Calculated properties

compound	symmetry	case	theory	remark	result	lab value
rhombohedral CuTeAsSe	R3m, no. 160	-	rVV10	-	calculated minimum direct band gap 0.555 eV	-
hexagonal TlPbGeO₃F	P6̄m2, no. 187	-	AM05	doubtful: it includes the strain energy of another functional's geometry	E_f -1.21 eV per atom	-
NiAs-type barium oxide	P6₃/mmc, no. 194	12 GPa	PBEsol	-	conduction-band effective mass 0.45 m_0	BaO (phase not stated) at ambient pressure: electron mass 0.59 m_e (600 K, Hall mobility)
monoclinic GdSbO₄	P2/c, no. 13	-	PBEsol	-	bulk elastic modulus 130 GPa	-
rhombohedral InGa₂Al₃Sb₆	R3, no. 146	-	PBEsol	-	bulk elastic modulus 51 GPa	-
orthorhombic In₄N₂PAs	Amm2, no. 38	-	r2SCAN	-	energy relative to the ordered Pmm2 structure -16.36 meV/atom	-
NaLiTa2S4	P-3m1	-	HSE06	-	conduction-band effective mass 0.49 m_0	-
orthorhombic MnCo₃Ge₂O₈	Imma, no. 74	-	PBE+U	-	highest spin moment of any atom 4.600 μB	-
PtPdNi6Si4	Pm	-	PET-OMat-S (machine-learned potential)	-	volume per atom 12.1 Å³/atom	-
L10 CoPt	-	+1% strain applied along the [001] axis	PBEsol+DMFT	-	maximum PM-phase persistent d-shell moment 1.259 μB; maximum equal-time d-shell moment 1.794 μB; mass enhancement factor 2.826	-
orthorhombic Co₃Ir₃Al₅Ge	Cmm2, no. 35	-	MACE-MPA-0 (machine-learned potential)	-	E_f -0.65 eV per atom	-
triclinic C₈H₁₆N₂O₈S₂	P1̄, no. 2	-1.5% uniaxial deformation along [001], cell otherwise fixed	HSE06+D3	-	average nearest-neighbor distance 1.141 Å; shortest S–X distance (X in the first shell) 1.337 Å; longest S bond length in the first coordination shell 1.337 Å	-
monoclinic Ti₄CoNiAl₅	Pm, no. 6	-2% equibiaxial strain in (010)	r2SCAN	-	volume per atom 14.9 Å³/atom	-
Ag4Mg5Tl	P4/mmm	+3% biaxial strain in the (001) plane	PET-OMat-S (machine-learned potential)	-	ΔE vs. the undeformed cell 7.011 meV/atom; average in-plane stress (tensile positive) 1.842 GPa	-
orthorhombic NiMo₅	Cmmm, no. 65	-	HSE06	-	calculated bandgap 0.00 eV	-
orthorhombic Rh₃AgCu₂Al₂	Pmmm, no. 47	+1.6% strain applied along the [010] axis	r2SCAN+SOC	-	density of electronic states g(E) within roughly 0.2 eV on either side of the Fermi level 0.360 states/eV per atom; ΔE vs. the undeformed cell 2.496 meV/atom; uniaxial stress (tension positive) 3.651 GPa	-